Calculated properties

r2SCAN meta-GGA predicts that the point defect Au_In^{0} in AuAg9In2 in No. 123 (24-atom supercell, referenced to the pure elements) has a formation energy of -0.11 eV.

MACE-MPA-0+D3(BJ) (machine-learned potential) gives the point defect V_Si^{0} in LaScSi2O7 in No. 5 (33-atom supercell, referenced to the pure elements) a formation energy of 12.24 eV.

vdW-DF2 predicts that the point defect V_N^{0} in Cu4NH in No. 111 (+1.2% biaxial (001) strain, 24-atom supercell, elemental reference states) (remark: doubtful: it relaxed to a cell whose proportions differ from the given one's by over 8%) has a formation energy of -0.81 eV.

SCAN predicts that a neutral Si vacancy in Ni2MnSi in Fm-3m (32-atom cell, from the pure elements) (remark: doubtful: it includes the strain energy of another functional's geometry) has a formation energy of 2.74 eV.

DFT-LDA gives a neutral Bi vacancy in tetragonal scheelite BiVO4 in I41/a (24-atom cell, from the pure elements) (remark: doubtful: it includes the strain energy of another functional's geometry) a formation energy of 8.46 eV.

RPBE predicts that the point defect Be_Si^{0} in Be2YNbSi2 in No. 164 (24-atom supercell, referenced to the pure elements) (remark: doubtful: it includes the strain energy of another functional's geometry) has a formation energy of 0.97 eV.

DFT-LDA gives a neutral S-on-Te antisite (site 2 of 3) in Mg2Zn4S3Te3 in P3m1 (36-atom cell, from the pure elements) (remark: doubtful: it includes the strain energy of another functional's geometry) a formation energy of -0.82 eV.

DFT (PBE) gives the point defect V_Mg^{0} in MgZnO2 in No. 160 (28-atom supercell, referenced to the pure elements) (remark: doubtful: it includes the strain energy of another functional's geometry) a formation energy of 8.47 eV.

MS2 predicts that a neutral H interstitial in Pt in Fm-3m (27-atom cell, from the pure elements) (remark: doubtful: it includes the strain energy of another functional's geometry) has a formation energy of 0.72 eV.

DFT (PBE) predicts that the point defect V_Ca^{0} in CaAl2CGe in No. 156 (30-atom supercell, referenced to the pure elements) has a formation energy of 2.10 eV.

SevenNet-l3i5 (machine-learned potential) gives the point defect Ga_i^{0} in Ga2Al3AsSb4 in No. 8 (30-atom supercell, referenced to the pure elements) a formation energy of 1.31 eV.

DFT (PBEsol) predicts that a neutral Cu interstitial in Ba3HfTi2O9 in Cmm2 (30-atom cell, from the pure elements) has a formation energy of 4.90 eV.

PET-OMat-S (machine-learned potential) predicts that the point defect V_Si^{0} (10-fold site) in CoNiSi4 in No. 166 (24-atom supercell, referenced to the pure elements) has a formation energy of 1.96 eV.

rVV10 gives a neutral Pt-on-Se antisite (next to 1 Pt and 2 Sn) in SnPt3S4Se4 in P2/m (24-atom cell, from the pure elements) a formation energy of 1.01 eV.

DFT (PBEsol) gives the point defect V_N^{0} in Zr3CN2 in No. 164 (24-atom supercell, referenced to the pure elements) a formation energy of 3.50 eV.

DFT (PBEsol) predicts that the point defect V_Al^{0} (site 1 of 2) in Al4Zr2C5 in No. 166 (44-atom supercell, referenced to the pure elements) has a formation energy of 5.76 eV.

rev-vdW-DF2 predicts that the point defect V_N^{0} (site 3 of 3) in W4MoN5 in No. 187 (40-atom supercell, referenced to the pure elements) (remark: doubtful: it includes the strain energy of another functional's geometry) has a formation energy of 0.67 eV.

DFT (PBE) predicts that the point defect Al_P^{0} (next to 2 Al and 2 Ga) in GaAl5AsP5 in No. 25 (24-atom supercell, referenced to the pure elements) (remark: doubtful) has a formation energy of 3.49 eV.

vdW-DF-C09 predicts that the point defect V_Mo^{0} (site 1 of 3) in WMo3S6Se2 in No. 8 (24-atom supercell, referenced to the pure elements) has a formation energy of 5.81 eV.

r2SCAN meta-GGA gives the point defect v_Ta^{0} in VTaC2 in No. 166 (28-atom supercell, referenced to the pure elements) a formation energy of 4.15 eV.

r2SCAN+D3(BJ) gives a neutral Ir vacancy in K4IrO4 in I4/m (36-atom cell, from the pure elements) (remark: doubtful: it includes the strain energy of another functional's geometry) a formation energy of 7.06 eV.

PBE+D4 predicts that a neutral S vacancy (4-fold site) in covellite CuS in P63/mmc (36-atom cell, S-rich) (remark: doubtful: it includes the strain energy of another functional's geometry) has a formation energy of 2.23 eV.

MACE-MPA-0 (machine-learned potential) gives the point defect H_i^{0} in CsCl-type ruthenium monosilicide (Si-rich case, periodic cell with 32 atoms) a formation energy of 1.36 eV.

DFT (PBE) predicts that the point defect V_O^{0} (next to 3 Al and 1 Zn) in MgZnAl4O8 in No. 216 (28-atom supercell, referenced to the pure elements) (remark: doubtful: it includes the strain energy of another functional's geometry) has a formation energy of 5.51 eV.

DFT (PBE) gives the point defect V_Hg^{0} in CsCl-type MnHg in No. 221 (Hg-rich case, periodic cell with 32 atoms) a formation energy of 0.91 eV.

r2SCAN meta-GGA gives the point defect V_Cu^{0} in IrCuAl4 in No. 97 (24-atom supercell, referenced to the pure elements) a formation energy of 1.07 eV.

PBE+D3(BJ) gives the point defect S_In^{0} (next to 1 In, 1 Se and 2 Te) in In2Ga2S2TeSe in No. 157 (24-atom supercell, referenced to the pure elements) a formation energy of 1.10 eV.

DFT (PBEsol) predicts that the point defect H_i^{0} in Ga4PSb3 in No. 38 (32-atom supercell, referenced to the pure elements) has a formation energy of 1.04 eV.

MS2 gives the point defect Al_In^{0} in InAl2P3 in No. 44 (30-atom supercell, referenced to the pure elements) (remark: doubtful: it includes the strain energy of another functional's geometry) a formation energy of -1.04 eV.

r2SCAN meta-GGA gives the point defect V_As^{0} in CuPt-ordered Ga2AsSb in No. 160 (28-atom supercell, referenced to the pure elements) (remark: doubtful: it includes the strain energy of another functional's geometry) a formation energy of 3.03 eV.

SevenNet-0 (machine-learned potential) predicts that the point defect V_Sb^{0} (next to 3 Al and 1 In) in In4Al2P3Sb3 in No. 156 (36-atom supercell, referenced to the pure elements) has a formation energy of 2.34 eV.

vdW-DF-cx predicts that the point defect V_Cr^{0} (7-fold site) in AuFeCr2Te6 in No. 146 (30-atom supercell, referenced to the pure elements) (remark: doubtful: it includes the strain energy of another functional's geometry) has a formation energy of 0.55 eV.